Crystal & Symmetry & System & Theory & Result \\
\hline
GaIn14Sn & P4/mmm & - & Meep, on r2SCAN & wire-grid extinction ratio at 193 nm -0.4 dB; wire-grid transmittance at 193 nm 37 % \\
Y2Co3Ge5 & Ibam & - & r2SCAN meta-GGA & energy of formation -0.53 eV/atom \\
AgInS4Zn2 & I-4 & (102) slab & r2SCAN+rVV10 & surface energy 0.63 J/m2 \\
BaIn5Ir2 & Immm & (011) slab & r2SCAN meta-GGA & work function 2.84 eV \\